DFT (r2SCAN) gives H_i in amorphous InGaZnO4 with a low mass density of 5.53 g/cm³ (one H–Zn bond (1.76 Å) and one H–In bond (1.94 Å), first O neighbour of H at 2.44 Å, defect in the -1 charge state) (remark: a learned potential made the glass; this method's wavenumbers just missed their lab check) a highest harmonic wavenumber of H of 1301 cm-1 and a Bader net charge on hydrogen of -0.48 e.